Computed values

At the the study of adsorption in BEEF-vdW (on RPBE's structures) level, the Nb4ZnSi(100) surface (space group #124) shows a spread of the adsorption energy of H over BEEF-vdW's ensemble of 0.06 eV.
At the r2SCAN+rVV10 level, CuGa2AsSe2 (space group I-4m2) shows a volume of 21.9 Å³/atom.
According to HSE06 hybrid DFT, Tl2Cu2Hf3Se8 (space group C2/m) has a complexity factor of the holes in HSE06 of 4.3, a hole mass in HSE06, in the lightest direction of 0.21 mₑ, a hole mass in HSE06, in the heaviest direction of 30.04 mₑ, a least vertical distance from the holes' band to the next, near its edge, in HSE06 of 0.22 eV, an assured complexity factor of the holes in HSE06 of 3.7 and an assured density-of-states mass of the holes in HSE06 of 1.04 mₑ.
At the r2SCANh level, Ba7SrTa16O48 (space group P-31m) shows a net magnetic moment of 0.00 μB/atom.
At the r2SCAN meta-GGA level, Y4BeBr5 (space group #12) shows a shear modulus of 19 GPa and a Young's modulus of 45 GPa.
At the r2SCAN+rVV10 level, Ca6Si2O (space group #14) shows a volume of 24.5 Å³/atom.
At the optB86b-vdW level, PSe2 (space group #5) shows a density of 4.17 g/cm³ and an energy above competing phases of 31 meV/atom.
According to r2SCAN+rVV10, Cs15KTa8I48 (space group F-43m) has a net magnetic moment of 0.11 μB/atom.